Computed values

trigonal Se1 Te1 Zn2 (P3m1, No. 156) was studied in PET-MAD-S 1.6 (machine-learned potential), where its K_0 equals 53 GPa.